Calculated properties

compound; system; theory; remark; result
the reaction CH3CH* → CH2CH* + H* on Al/Cu-terminated η2-CuAl(001) (axes b < c < a); -; RPBE//rev-vdW-DF2; not checked against measurements; reaction energy (each species adsorbed separately) 0.56 eV
Zn2SnO4 (P4122) with Ga on 3.12% of the Zn sites (7.7×10²⁰ cm⁻³); periodic array of neutral dopants, site beside 6 O, at the undoped r2SCAN lattice, site symmetry 2, no spin-orbit coupling; TASK on r2SCAN geometries; "the same calculation in HSE06 missed its lab check; another form is close in energy, and other methods may prefer it"; "calculated change in the band gap (undoped host with as many electrons in jellium) -0.028 eV; rise of the absorption edge (undoped host with as many electrons in jellium) 0.858 eV; optical effective mass (undoped host with as many electrons in jellium) 0.414 m_e; unscreened plasma energy (undoped host with as many electrons in jellium) 1.60 eV"